We ran r2SCAN+rVV10 on CsLaTe₄ (space group P4/nbm, #125) and found that its crystal density is 5.51 g/cm³, its energy above the convex hull of competing phases is -4 meV atom⁻¹ and its cohesive energy is 3.70 eV/atom.

We ran DFT (r2SCAN) on molybdenum borocarbide (space group Cmcm, #63) and found that its magnetic moment is 0.0 μ_B/atom.

When interstitial H in Ca2Pb2MgSnTe6 (space group C2/m) is calculated with the study of a defect (r2SCAN+rVV10, against HSE06's band edges), the formation energy of the defect with the Fermi level at mid-gap, under growth conditions that favour it is 1.67 eV.

When CsSc₃Sb₂Te₂ (space group R-3m, #166) is calculated with r2SCAN+rVV10, the atomic volume is 30 A^3/atom.

We ran DFT (r2SCAN) on Li₄BaSrCaSi₂N₆ (space group P1, #1) and found that its modulus of rigidity is 43 GPa and its E-modulus is 110 GPa.

When YBiIn2S6 (space group Pmn21) is calculated with r2SCAN+rVV10, the magnetic moment is 0.0 μ_B/atom.

We ran r2SCAN+U on Ba₂BiCuO₆ (space group Fm-3m, #225) and found that its largest atomic magnetic moment is 0.79 μB, its magnetization is 0.00 T, its absolute value of the spin polarization at E_F is 0.00 % and its ferromagnetic stabilization energy relative to the lowest competing magnetic order is -94 meV per magnetic atom.

When La₃ThW₆O₂₄ (space group P1, #1) is calculated with hybrid DFT (HSE06), the magnetic moment is 0.0 μ_B/atom.

When NaDyO2 (space group Fd-3m) is calculated with r2SCAN+rVV10, the crystal density is 6.63 g/cm³ and the energy above the convex hull of competing phases is 17 meV atom⁻¹.

When Mg3Be4Te7 (space group C2) is calculated with hybrid DFT (HSE06), the calculated smallest direct band-gap energy E_g,dir is 3.06 eV.

When the (100) surface plane of W₄CoNiB₄ (space group Pmmm, #47) (no spin) is calculated with DFT (r2SCAN), the surface energy σ is 3.7 J m⁻².

We ran DFT (r2SCAN) on Na2V6C11 (space group Fmmm) and found that its magnetic moment is 0.0 μ_B/atom.

When Sc₂NiGe₆ (space group C2/m, #12) is calculated with BEEF-vdW, the calculated band-gap energy is 0.0 eV.

We ran r2SCAN+U+rVV10 on Ni2SiO4 (space group Fd-3m) and found that its modulus of rigidity is 111 GPa and its E-modulus is 287 GPa. Experiment gives Ni2SiO4 (Fd-3m) a shear modulus of 106 GPa (spinel, single crystal, 298 K).

When Ti5IrO12 (space group Cmmm) is calculated with r2SCAN+U, the magnetic moment is 0.0 μ_B/atom.

When Pt₃In₂ (space group Pnma, #62) is calculated with DFT (r2SCAN), the incompressibility is 159 GPa.

We ran DFT (r2SCAN) on LiNi₂Ga₃ (space group P4/mmm, #123) and found that its formation energy is -0.3 eV/atom.

We ran DFT (r2SCAN) on Zn₂Ga₂S₅ (space group P1, #1) and found that its incompressibility is 54 GPa.

We ran DFT (r2SCAN) on the (01-12) surface plane of Na₂Ba₃Ca₅B₆N₁₂ (space group R-3m, #166) and found that its surface energy σ is 0.9 J m⁻².

We ran DFT (r2SCAN) on titanium nitride and found that its magnetic moment is 0.0 μ_B/atom.

When (AsH₃)(H₂S)₇(As₄S₄)₄ (space group P1, #1) is calculated with r2SCAN+rVV10, the modulus of rigidity is 4 GPa and the E-modulus is 11 GPa.

We ran DFT (r2SCAN) on RbSr2La2BiCu3O10 (space group P-1) and found that its modulus of rigidity is 41 GPa and its E-modulus is 100 GPa.

When Nb₂MnFe₂Si (space group Cmcm, #63) is calculated with DFT (r2SCAN), the formation energy is -0.4 eV/atom.

When an isolated Cu solute atom in Ta₂WB₂ (space group P4/mbm, #127) is calculated with DFT (r2SCAN), the enthalpy of solution of Cu is 0.83 eV, the solution enthalpy ΔH_sol of Cu at the solid solubility limit is 0.83 eV, the ΔV per Cu atom is 7.1 Å3 and the excess of the dissolution enthalpy at saturation over its element-referenced value is 0.00 eV.